the reaction Rh(hfac)(CO)2(g) + 3 (CH3)2NNH2(g) → Rh(s) + 3 CH3NCH2(g) + 3 HCN(g) + 4 CO(g) + 1/2 H2(g) + 6 HF(g), hfac: hexafluoroacetylacetonate by r²SCAN+rVV10//rev-vdW-DF2 (remark: this method missed its lab check, putting depositions too far uphill) => ΔE_elec of reaction 6.84 eV, Gibbs free energy of reaction at 200 °C and 1 bar partial pressure of each gas -3.59 eV, Gibbs free energy of reaction at 300 °C and 1 bar partial pressure of each gas -5.52 eV, Gibbs free energy of reaction at 400 °C and 1 bar partial pressure of each gas -7.45 eV
reaction Ru(EtCp)(dmpd)(g) + 4 CH3CH(CH3)OH(g) → Ru(s) + 4 CH3C(CH3)O(g) + 7 C2H4(g), dmpd: 2,4-dimethylpentadienyl by RPBE//rev-vdW-DF2 (remark: this method missed its lab check, putting depositions too far uphill) => ΔE_elec of reaction 3.20 eV, Gibbs free energy of reaction at 200 °C and 1 bar partial pressure of each gas -2.65 eV, Gibbs free energy of reaction at 300 °C and 1 bar partial pressure of each gas -3.72 eV, Gibbs free energy of reaction at 400 °C and 1 bar partial pressure of each gas -4.78 eV